First-principles data

Within r2SCAN+rVV10, silver metagermanate in Pnma, no. 62 (no spin) is found to have an E_f of -1.0 eV/atom.
Within r2SCAN+rVV10, In2RuMoSe6 in P-1, no. 2 (no spin) is found to have an E_f of -0.6 eV/atom.